Cd₂HgZnSeTe₃ (space group Pmm2, no. 25)
functional: DFT (r2SCAN)
mean atomic volume: 31.8 Å³/atom

intermetallic FeCuNi₃ (space group Imm2, no. 44)
functional: hybrid DFT (HSE06)
net magnetic moment μ: 1.08 μB/atom

LaNiO₂ (lanthanum nickel oxide) (space group P4/mmm, no. 123), at 5 GPa
functional: hybrid DFT (HSE06)
calculated band-gap energy: 0.00 eV

C₂H₁₈CdN₂O₁₂S₂ (space group P1̄, no. 2)
functional: rVV10
calculated lowest direct bandgap: 4.491 eV

Zn₂OS (space group Pmmn, no. 59)
functional: DFT-PBEsol
mean atomic volume: 13.3 Å³/atom

GaAl₄N₂As₃ (space group I4̄m2, no. 119), at 6 GPa
functional: HISS
calculated lowest direct bandgap: 0.357 eV

ordered PbSe₀.₅Te₀.₅, ultrathin sheet
functional: DFT (LDA)
remark: doubtful
ionisation energy: 4.52 eV

VNi8 (space group I4/mmm)
functional: rev-vdW-DF2
remark: doubtful: it includes the strain energy of another functional's geometry
ΔE_f: -0.13 eV atom⁻¹